Calculated properties

cubic PtSiS (P2₁3, No. 198) by DFT-r2SCAN -> cell volume per atom 16 A^3/atom
hexagonal Ti₂SiN (P6₃/mmc, No. 194) by DFT-r2SCAN -> G 123 GPa, elastic modulus (E) 305 GPa
hexagonal V₄CP₃ (P6₃/mmc, No. 194), spin-orbit: if heavy by anisotropic Eliashberg theory in r²SCAN -> anisotropic Eliashberg T_c (r2SCAN, with any spin-orbit correction) 0.0 K
cubic Nd₃SrTe₄ (Pm3̄m, No. 221) by r²SCAN, from the optical spectrum -> intraband plasma frequency 4.79 eV
rhombohedral Mg₁₂Sc₂N₃ (R3̄m, No. 166) by DFT-r2SCAN -> cell volume per atom 19 A^3/atom
Mg3B4O (P-3m1) by DFT-r2SCAN -> ρ 2.89 g/cm^3, energy above the lowest-energy combination of other phases 22 meV/atom, cohesive energy of the solid 4.95 eV atom⁻¹, density of states at the Fermi level 0.19 per eV per atom
rhombohedral ScSbS₃ (R3m, No. 160) by DFT-HSE06 -> calculated energy band gap 1.7 eV
monoclinic Mn₂GeSi (P2₁, No. 4), gap: HSE06 by Meep, on r²SCAN -> mask-induced best-focus difference between two pitches 5.2 nm, dense-line contrast of the mask 94.0 %
cubic TmHO (F4̄3m, No. 216) by DFT-HSE06 (remark: 4f levels left out) -> calculated direct band gap 5.66 eV, bandgap calculated with spin–orbit coupling (SOC) 5.08 eV
ThSi2 (P6/mmm), (21-30) surface by DFT-r2SCAN -> specific surface energy 1.0 J/m²
Ti3Nb3SbTe13 (R3m), temperature: 600, bands: hse06, carriers: holes, doping: 21 by AMSET (r²SCAN's bands fitted to HSE06's, with spin-orbit coupling) -> Fröhlich scattering fraction for holes in the impurity-free crystal at 600 K 83 %, polar optical phonon scattering rate of holes in the pure crystal at 600 K 22.9 per ps, AMSET-calculated thermoelectric power for 10²¹ holes/cm³ at 600 K 138 μV K⁻¹
Cs2RbBiTe3 (P213), (210) surface by r²SCAN+rVV10 -> specific surface energy 0.3 J/m²
Zr2CN (Fd-3m) by DFT-r2SCAN -> CIELAB a* − b* 28
Cs2RuOs(CN)6 (Fm-3m) by r²SCAN+rVV10 -> ρ 4.24 g/cm^3, energy above the lowest-energy combination of other phases -18 meV/atom, cohesive energy of the solid 6.00 eV atom⁻¹
Ag3Mg2In3S8 (R-3m) by DFT-r2SCAN -> cell volume per atom 19 A^3/atom
monoclinic ZrSc₇Y₄O₁₆ (Pm, No. 6) by DFT-r2SCAN -> G 94 GPa, elastic modulus (E) 242 GPa
rock-salt ScS (Fm-3m) by anisotropic Eliashberg theory in r²SCAN -> anisotropic Eliashberg T_c (r2SCAN, with any spin-orbit correction) 9.2 K
rhombohedral OsW₂C (R3̄m, No. 166) by DFT-PBEsol -> enthalpy of formation 0.1 eV atom⁻¹
orthorhombic Nb₂SrO₄ (Pbcm, No. 57) by Boltzmann equation in r²SCAN -> off-diagonal share of the lattice thermal conductivity at room temperature from r2SCAN Boltzmann transport 1.51 %, ratio of κ_L in the most conductive direction to that in the least conductive at room temperature (Boltzmann transport, r²SCAN) 3.31, minimum principal component of κ_ph(300 K) from the BTE at the r²SCAN level 8.73 W/(m·K), average relative linewidth ⟨Γ/ω⟩ at room temperature from the r2SCAN phonon Boltzmann equation 0.48 %, lattice thermal conductivity (κ_xx + κ_yy + κ_zz)/3 at room temperature (r2SCAN, BTE) 20.99 W/(m·K), average lattice thermal conductivity at room temperature for a grain size of 50 nm (r2SCAN) 11.1 W/(m·K)
orthorhombic MgNaBr₃ (Pnma, No. 62), temperature: 300, mass of: Br, mass: 35.5 by Boltzmann equation in r²SCAN, with Br's mass set to 35.5 -> average lattice thermal conductivity at room temperature (BTE, r2SCAN) with the atomic mass of one element changed 0.99 W/(m·K), lattice thermal conductivity along the most conductive direction at room temperature (BTE, r2SCAN, atomic mass of one element changed) 1.04 W/(m·K), smallest principal component of the lattice thermal conductivity tensor at room temperature from the Boltzmann transport equation with r²SCAN and a modified mass for one element 0.90 W/(m·K), lattice thermal conductivity anisotropy κ_max/κ_min at room temperature with one element's mass changed (BTE, r2SCAN) 1.16, orientationally averaged lattice thermal conductivity κ_l at room temperature with monoisotopic elements and mass substitution on one species (Peierls–Boltzmann equation, r2SCAN) 0.99 W/(m·K), mean fractional linewidth ⟨Γ/ω⟩ at room temperature from the phonon BTE (r2SCAN, one element assigned a different mass) 7.60 %
ZrNbCN (P4/nmm), spin-orbit: if heavy by anisotropic Eliashberg theory in r²SCAN -> anisotropic Eliashberg T_c (r2SCAN, with any spin-orbit correction) 21.4 K
rhombohedral Rb₂WO₆Te (R3m, No. 160), (112̄6) face by DFT-r2SCAN (remark: perhaps lowered by a distortion) -> specific surface energy 0.3 J/m²
CdZnSb4 (F222) by r²SCAN+rVV10 -> cell volume per atom 29 A^3/atom
orthorhombic TaScB₄ (Immm, No. 71) by phonons alone in r²SCAN, at 300 K -> electron MFP at room temperature from r²SCAN 30.2 nm
AgI (Fm-3m) by optB86b-vdW -> magnetic moment 0.0 μB/atom
hexagonal BaAs (P6̄2m, No. 189) by r²SCAN+rVV10 -> G 18 GPa, elastic modulus (E) 47 GPa
hexagonal Cd₂Ca (P6₃/mmc, No. 194) by DFT-r2SCAN -> cell volume per atom 25 A^3/atom
tetragonal Be₂GeS₄ (P4̄2m, No. 111) by DFT-r2SCAN -> cell volume per atom 17 A^3/atom
orthorhombic PdTlF₅ (P2₁2₁2₁, No. 19), (1 1 0) face by DFT-r2SCAN -> specific surface energy 0.2 J/m²
tetragonal SnSiSe₄ (I4̄2m, No. 121) by r²SCAN+rVV10 -> calculated energy band gap 0.5 eV
tetragonal GeTeS (I4₁/acd, No. 142), temperature: 300, mass of: S, mass: 127.6 by Boltzmann equation in PET-MAD, on a structure that the potential relaxed and DFT didn't, with S's mass set to 127.6 -> wave-like tunneling fraction of κ_L at room temperature from the Boltzmann transport equation with a machine learning potential and one element's atomic mass altered 29.97 %, relative contribution of four-phonon processes to the scattering of heat-carrying modes at room temperature, from the Boltzmann transport equation with a machine-learned potential and one element's atomic mass modified 16.2 %, mean free path above which phonons carry half of the heat at room temperature (Boltzmann transport equation, machine-learned potential, altered mass for one element) 7.0 nm, κ_lat(300 K) along the a axis from the BTE with MLIP force constants and mass substitution on one element 0.30 W/(m·K), lattice thermal conductivity along the b axis at room temperature from the Boltzmann transport equation using a machine-learning potential with the atomic mass of one element changed 0.30 W/(m·K), c-axis lattice thermal conductivity κ_l at room temperature from Boltzmann transport with a machine-learning force field (MLFF) and a modified mass for one atomic species 0.39 W/(m·K)
Ag2HgZn2 (I4/mmm) by r²SCAN+rVV10 -> ρ 11.04 g/cm^3, energy above the lowest-energy combination of other phases 49 meV/atom, cohesive energy of the solid 2.08 eV atom⁻¹, density of states at the Fermi level 0.21 per eV per atom